Calculated properties

crystal & case & method & remark & result \\
\hline
thermal ALD of NiSi on Ni/Si-terminated NiSi(111) from Ni(CH2CHCH2)2, then SiH2Cl2 & doses: 10 Pa for 2 s then 100 Pa for 10 s, with 5 s purges & a mean-field microkinetic model on RPBE//rev-vdW-DF2 (worse than guessing on published processes) & this model missed its lab check; growth from the precursor alone may be false; the model has no sink for the precursor's carbon, so any that stays limits growth; unlimited, CVD-like growth from an endless supply of gas, off the film's composition, with solid C favoured; the precursor alone deposits more if its residues can form a compound & net Ni atom uptake per ALD cycle at 400 °C 1.7 atoms/nm²; net Si atom uptake per ALD cycle at 400 °C 0.00 atoms/nm² \\
thermal ALD of Ni2Si on Ni-terminated δ-Ni2Si(100) (axes b < a < c) from NiCl2, then SiH4 & doses: 10 Pa for 2 s then 100 Pa for 10 s, with 5 s purges & a mean-field microkinetic model on RPBE//rev-vdW-DF2 (worse than guessing on published processes) & this model missed its lab check; growth from the precursor alone may be false; some by-products' volatility is assumed; saturation is unsure, as dense layers rebuild the surface; self-limited growth, off the film's composition; the amount may depend on the film's assumed reach & net Ni atom uptake per ALD cycle at 100 °C 22 atoms/nm²; net Si atom uptake per ALD cycle at 100 °C 44 atoms/nm²; net Ni atom uptake per ALD cycle at 200 °C 25 atoms/nm²; net Si atom uptake per ALD cycle at 200 °C 50 atoms/nm²; net Ni atom uptake per ALD cycle at 300 °C 29 atoms/nm²; net Si atom uptake per ALD cycle at 300 °C 58 atoms/nm² \\
thermal ALD of NiSi2 on Si-terminated NiSi2(111) from NiCp(NO), then SiH2Cl2 & doses: 10 Pa for 2 s then 100 Pa for 10 s, with 5 s purges & a mean-field microkinetic model on RPBE//rev-vdW-DF2 (worse than guessing on published processes) & this model missed its lab check; growth from the precursor alone may be false; the model has no sink for the precursor's carbon, so any that stays limits growth; some by-products' volatility is assumed; saturation is unsure, as dense layers rebuild the surface; no growth of NiSi2, with solid Si3N4 favoured; that may be false, as this functional puts deposition too far uphill & net Ni atom uptake per ALD cycle at 200 °C 0.00 atoms/nm²; net Si atom uptake per ALD cycle at 200 °C 0.00 atoms/nm²; net Ni atom uptake per ALD cycle at 300 °C 0.00 atoms/nm²; net Si atom uptake per ALD cycle at 300 °C 0.00 atoms/nm² \\